First-principles data

r2SCAN meta-GGA gives CuHfVO$_{5}$ (space group P2$_{1}$/c) a crystal density of 7.27 g/cm3, an E$_{compound}$ − E$_{competing}$ phases of 71 meV per atom and a cohesive energy (E$_{coh}$) of 6.20 eV atom⁻¹.
r2SCAN meta-GGA gives Sr$_{2}$CoSe$_{4}$ (space group P4/nmm) a crystal density of 4.37 g/cm3, an E$_{compound}$ − E$_{competing}$ phases of 212 meV per atom, a cohesive energy (E$_{coh}$) of 3.92 eV atom⁻¹ and a DOS at the Fermi level of 0.15 per eV per atom.